When the hafnium zirconium oxide Hf₂ZrO₆ (Pca2₁, orthorhombic) is calculated with DFT (r2SCAN), the formation energy is -3.76 eV per atom.
When the (100) surface plane of zinc indium telluride ZnIn₂Te₄ (I4̄, tetragonal) is calculated with r2SCAN+rVV10, the semilocal ionisation energy is 5.82 eV and the semilocal electron affinity is 4.45 eV.
When the hafnium lead boride Hf₂Pb₂B (P3̄m1, trigonal) is calculated with DFT (r2SCAN), the volume is 23.0 Å³ per atom.
We ran DFT (r2SCAN) on the (112̄2) surface plane of strontium aluminum silicide SrAlSi (P6̄m2, hexagonal) and found that its work function is 3.51 eV.
When a Cu interstitial in BeSiN₂ (Pca2₁, orthorhombic) is calculated with the study of a defect (r2SCAN, against HSE06's band edges), the defect's formation energy in mid-gap, under the growth that favours it is 5.75 eV and the mid-gap cost of interstitial Cu from its element is 5.75 eV.
When the potassium iron scandium sulfide KFe₈Sc₁₅S₃₂ (R3̄m, rhombohedral) is calculated with DFT (r2SCAN), the volume is 20.9 Å³ per atom.
When the cerium tantalum carbide Ce₂Ta₄C₅ (C2/m, monoclinic) is calculated with DFT (r2SCAN), the bulk modulus is 209 GPa.
We ran DFT (r2SCAN) on a neutral missing Cu atom in Lu-Cu-Ag compound Lu₄Cu₃Ag (Im3̄m, cubic) and found that its change of the net moment by a vacancy is 0.00 μB.